Calculated properties

Si-terminated TaSi$_{2}$(10$\bar{1}$2) with 15.7 Si per nm² preadsorbed plus adsorbed atomic C (1.53 nm² of surface per periodic cell) was studied in rev-vdW-DF2 (remark: this method missed its lab check on clean surfaces; the surface itself rearranges; the layer rearranges into a lower form than its reference; an adsorbed state may be short-lived; the layer has a lower arrangement that the search missed; the layer is metastable), where its formation energy referenced to gas-phase CH$_{4}$ and H$_{2}$ equals 1.95 eV.
Carbon on the oxygen site adjacent to titanium on the zirconium site in monoclinic zirconium dioxide (P2$_{1}$/c, monoclinic) (charge +1, spin 1/2, on the O site with 3 Zr at a mean 2.09 Å, about C1 symmetry, nucleus: Zr with 7 O at 2.03 to 2.38 Å, 3.16 Å from the atom with the most spin) was studied in DD-PBE0 on HSE06 geometries (remark: not checked against measurements; this charge is never the stable one), where its ⁹¹Zr nuclear quadrupole coupling constant (NQCC) equals -42.4 MHz.
Within r²SCAN+rVV10, (001)-oriented polar orthorhombic Hf$_{0.5}$Zr$_{0.5}$O$_{2}$ (space group Pca2_1) between short-circuited (110)-oriented molybdenum electrodes (8 cation planes thick, ordered alloy, bcc Mo strained to fit the film, abrupt single-domain model, polarization counted from cubic fluorite, with Mg in place of all the outermost cations and 1 O removed for each outermost cation at its top interface, polarized toward the top interface, at the interface that the polarization points away from) (remark: not checked against measurements; the film became distorted at an interface) is found to have an areal density of O(film)–Mo(electrode) contacts of 18.9 per nm², a minimum d(O–Mo) across the interface (film O, electrode Mo) of 2.06 Å, an average O–Mo contact length (O in the film, Mo in the electrode) of 2.18 Å, an areal density of Hf(film)–Mo(electrode) contacts of 12.6 per nm², a minimum d(Hf–Mo) across the interface (film Hf, electrode Mo) of 2.95 Å and an average Hf–Mo contact length (Hf in the film, Mo in the electrode) of 3.43 Å.
An O atom (bonded to 2 In and 1 Zn; 3.00 Å from the defect) at interstitial H (charge -1; as a hydroxyl; nearest metals Zn at 2.6 Å, In at 2.7 Å, Ga at 2.8 Å, Zn at 2.8 Å and In at 2.8 Å) in amorphous In-Ga-Zn-O (In:Ga:Zn = 5:1:6) was studied in r²SCAN (remark: such values missed their lab check; a learned potential made the glass; it may ionize in a larger cell; metals trap two of the electrons, and in HSE06 such forms are almost never as stable as charge +1), where its electric quadrupole coupling constant C_Q of the O-17 nucleus equals 3.06 MHz and its η$_{Q}$ equals 0.69.